Calculated properties

AlRh6Zr [P4/mmm], +2% biaxial strain in the (001) plane, other dimensions held / r²SCAN / D(E) averaged from about 0.2 eV below to about 0.2 eV above EF 0.770 states/eV per atom / ⟨σ∥⟩ (tension positive) 9.120 GPa
Y2IrCo3 [R-3m] / HSE06 / D(E) averaged from about 0.2 eV below to about 0.2 eV above EF 0.297 states/eV per atom / spin polarization around the Fermi energy -21.25 % / largest atomic spin magnetic moment 1.992 μ_B
YRh2AlGe [P4/nmm] / HSE06 / D(E) averaged from about 0.2 eV below to about 0.2 eV above EF 0.435 states/eV per atom
ordered Sr0.5Ca0.5FeO2 [I4/mmm] / AM05 / D(E) averaged from about 0.2 eV below to about 0.2 eV above EF 0.446 states/eV per atom / spin polarization around the Fermi energy -72.19 % / largest atomic spin magnetic moment 2.871 μ_B
HgTe [P63/mmc] / HSE06 / D(E) averaged from about 0.2 eV below to about 0.2 eV above EF 0.426 states/eV per atom / average electron speed at the Fermi level 3.128 10⁵ m/s
2H-NbSe2 [P63/mmc] / LDA / D(E) averaged from about 0.2 eV below to about 0.2 eV above EF 0.933 states/eV per atom
WVTi3N5 [R3m] / PBEsol / D(E) averaged from about 0.2 eV below to about 0.2 eV above EF 0.493 states/eV per atom
BiIn2Cu [R3m] / WC / D(E) averaged from about 0.2 eV below to about 0.2 eV above EF 0.438 states/eV per atom / average electron speed at the Fermi level 9.176 10⁵ m/s
Co3Pt2Mn [C2/m] / PBEsol (remark: doubtful: two programs disagree under PBEsol) / D(E) averaged from about 0.2 eV below to about 0.2 eV above EF 1.537 states/eV per atom / spin polarization around the Fermi energy -24.31 %
Pb5SiC4 [R3m] / rev-vdW-DF2 / D(E) averaged from about 0.2 eV below to about 0.2 eV above EF 0.394 states/eV per atom
Zr2RuN [Immm], on the lattice of TiZr2N / AM05 / D(E) averaged from about 0.2 eV below to about 0.2 eV above EF 0.993 states/eV per atom / average electron speed at the Fermi level 2.349 10⁵ m/s
CeY2In3 [P4/mmm] / PBEsol+U+SOC / D(E) averaged from about 0.2 eV below to about 0.2 eV above EF 1.658 states/eV per atom / largest atomic spin magnetic moment 0.639 μ_B / maximum absolute local orbital moment 0.483 μ_B
strontium iron niobate [C2/m], -1.2% uniaxial strain along [010] / PBEsol (remark: not the ground state) / D(E) averaged from about 0.2 eV below to about 0.2 eV above EF 0.188 states/eV per atom / spin polarization around the Fermi energy 8.59 % / largest atomic spin magnetic moment 3.800 μ_B / E(ε) − E(0) 1.158 meV/atom / σ (uniaxial, tension positive) -2.375 GPa
Ni3CuSn3 [Cm] / PBEsol / D(E) averaged from about 0.2 eV below to about 0.2 eV above EF 0.527 states/eV per atom
CdY [Pm-3m] / PBEsol / D(E) averaged from about 0.2 eV below to about 0.2 eV above EF 1.139 states/eV per atom / average electron speed at the Fermi level 3.072 10⁵ m/s
MoHf4 [Fmmm] / PBEsol / D(E) averaged from about 0.2 eV below to about 0.2 eV above EF 1.387 states/eV per atom / energy per atom referenced to the R-3m structure 91.14 meV/atom
LaCuGa3 [I4mm], +2% uniaxial strain along [110] / PBEsol / D(E) averaged from about 0.2 eV below to about 0.2 eV above EF 0.329 states/eV per atom / E(ε) − E(0) 2.327 meV/atom
In2GaS [Cmcm] / PBEsol / D(E) averaged from about 0.2 eV below to about 0.2 eV above EF 0.380 states/eV per atom
VZrS3Se [Pm] / vdW-DF / D(E) averaged from about 0.2 eV below to about 0.2 eV above EF 0.520 states/eV per atom / spin polarization around the Fermi energy 88.74 % / largest atomic spin magnetic moment 1.167 μ_B
Nb2PdSe6, 2D slab / LDA / D(E) averaged from about 0.2 eV below to about 0.2 eV above EF 0.218 states/eV per atom
NbTi2Se3Te3 [P3m1] / LDA / D(E) averaged from about 0.2 eV below to about 0.2 eV above EF 0.605 states/eV per atom
Ni3Pt4Pd [I4/mmm], +1.5% biaxial strain in the (110) plane / optB86b-vdW / D(E) averaged from about 0.2 eV below to about 0.2 eV above EF 1.523 states/eV per atom / spin polarization around the Fermi energy -33.96 % / largest atomic spin magnetic moment 0.707 μ_B
Ni3Tl2Se2 [R-3m] / rev-vdW-DF2 / D(E) averaged from about 0.2 eV below to about 0.2 eV above EF 0.756 states/eV per atom
Mo4Nb2Ta [R3m] / PBEsol / D(E) averaged from about 0.2 eV below to about 0.2 eV above EF 0.956 states/eV per atom